HSE06 on r2SCAN geometries run on amorphous InGaZnO4 of low density (5.24 g/cm³), O atom (bonded to 1 In, 2 Ga and 1 Zn at 1.88 to 2.22 Å), defect-free, quenched sample 3 (remark: such values missed their lab check; a learned potential made the glass) finished: ¹⁷O quadrupolar coupling constant C_Q = 2.41 MHz
rev-vdW-DF2//r2SCAN+rVV10 run on methylated amorphous SiO2 as a model for SiOCH, with 2.8 Si–CH3 nm⁻² and 1.4 OH nm⁻², reaction O-H* + Ru(acac)2(CO)2 → O-Ru(acac)(CO)2* + Hacac (Ru(acac)2(CO)2 = bis(acetylacetonato)dicarbonylruthenium) at a full inhibitor layer of (dimethylamino)trimethylsilane (bound by SiMe3(NMe2) + H* → SiC3H9* + C2H7N; 0.7 per nm²), 1.45 nm² cell (remark: not checked against measurements; one patch of a glass that a learned potential made; the slab may have a lower form) finished: final-state energy with products adsorbed, relative to reactants at infinite separation = 0.43 eV, overall reaction energy, separated reactants to separated products = 1.57 eV